Calculated properties

DFT-LDA run on AlInNb₂O₈ in No. 3 (remark: doubtful: it includes the strain energy of another functional's geometry) finished: ΔH_mix relative to InNbO₄ (P2/c) and AlNbO₄ (P2/c) = 28.20 meV atom⁻¹